{"compound": "half-Heusler IrMnSb", "space_group": "F-43m", "method": "DFT-r2SCAN", "maximum on-site magnetic moment [μB]": 3.85, "saturation magnetic polarisation J_s [T]": 0.00, "spin polarization ratio at the Fermi energy (absolute value) [%]": 0.0, "energy gain of the FM state over the most stable alternative spin configuration [meV per magnetic atom]": -1, "experiment": "saturation moment per atom = 1.27 μB (C1_b half-Heusler)"}
{"compound": "MnRb2ClF4", "space_group": "P4/mmm", "method": "r2SCAN+U", "volume [Å³ per atom]": 24.6}
{"compound": "CsPbBr2Cl", "space_group": "Pnma", "method": "r2SCAN+rVV10", "D_calc [g cm⁻³]": 4.72, "signed distance to the hull of all other phases (positive above) [meV/atom]": 12, "cohesive energy of the solid [eV per atom]": 3.23}
{"compound": "α-WO3", "space_group": "P4/nmm", "method": "DD-r2SCANH with spin-orbit coupling", "excess of the smallest direct bandgap over the fundamental bandgap at the DD-r2SCANH level [eV]": 0.00}
{"compound": "Cs3NiO5C", "space_group": "P-1", "method": "r2SCAN+U", "heat of formation [eV per atom]": -1.64}
{"compound": "MnCaKO4", "space_group": "Cmcm", "method": "r2SCAN+U", "D_calc [g cm⁻³]": 3.17, "signed distance to the hull of all other phases (positive above) [meV/atom]": 43}
{"compound": "CaSn3Se4", "space_group": "Pm-3m", "method": "r2SCAN+rVV10", "calculated band gap [eV]": 0.00}
{"compound": "Mo2MnO4", "space_group": "I41/amd", "method": "r2SCAN+U", "volume [Å³ per atom]": 12.6}
{"compound": "A15 V3Sb", "method": "DFT (LDA)", "net magnetization [μB per atom]": 0.00}
{"compound": "YCsFr2Br6", "space_group": "I4/m", "method": "r2SCAN+rVV10", "heat of formation [eV per atom]": -2.09}
{"compound": "Nb3LiBr4", "space_group": "P-1", "method": "DFT-r2SCAN", "rigidity modulus [GPa]": 12.5, "E [GPa]": 33}
{"compound": "Cs2GeI4Br2", "space_group": "Imm2", "method": "r2SCAN+rVV10", "D_calc [g cm⁻³]": 4.75, "signed distance to the hull of all other phases (positive above) [meV/atom]": 34, "cohesive energy of the solid [eV per atom]": 2.65}
{"compound": "KCo2TeO6", "space_group": "P6322", "method": "r2SCAN+rVV10", "volume [Å³ per atom]": 14.3}
{"compound": "TaAuO4", "space_group": "C2/c", "method": "DFT-r2SCAN", "rigidity modulus [GPa]": 45, "E [GPa]": 111}
{"compound": "epsilon-FeO(OH)", "space_group": "Pmn21", "method": "a study of an altermagnet's splitting in HSE06 (with r2SCAN+rVV10's k-mesh correction)", "remark": "from a coarse k-mesh", "HSE06 mean altermagnetic band splitting [eV]": 0.108}
{"compound": "Cd3C2Se2I4", "space_group": "Pm", "method": "DFT-HSE06", "calculated direct band gap [eV]": 2.66, "D_calc [g cm⁻³]": 3.62}
{"compound": "HfSe4", "space_group": "C2/c", "system": "spin-paired calculation", "method": "r2SCAN+rVV10", "D_calc [g cm⁻³]": 6.40, "cohesive energy of the solid [eV per atom]": 4.35}
{"compound": "Fe6As2P", "space_group": "Amm2", "method": "DFT-r2SCAN", "D_calc [g cm⁻³]": 7.54, "signed distance to the hull of all other phases (positive above) [meV/atom]": 65, "cohesive energy of the solid [eV per atom]": 4.23, "N(E_F) [per eV per atom]": 0.39}
{"compound": "BeV3", "space_group": "Pm-3n", "method": "DFT-PBE", "heat of formation [eV per atom]": 0.00}
{"compound": "NiCo3Mn2Si2", "space_group": "P42/mcm", "method": "DFT-r2SCAN", "heat of formation [eV per atom]": -0.49}
{"compound": "PtMgO3", "space_group": "R-3", "method": "DFT-HSE06", "calculated band gap [eV]": 3.87}
{"compound": "RbCsSe", "space_group": "Pnma", "method": "r2SCAN+rVV10", "D_calc [g cm⁻³]": 4.11, "signed distance to the hull of all other phases (positive above) [meV/atom]": -22, "cohesive energy of the solid [eV per atom]": 2.75}
{"compound": "NiCoTa", "space_group": "Imma", "method": "DFT-r2SCAN", "volume [Å³ per atom]": 12.7}
{"compound": "NaTa2Se6", "space_group": "C2/m", "method": "DFT-r2SCAN", "heat of formation [eV per atom]": -0.87}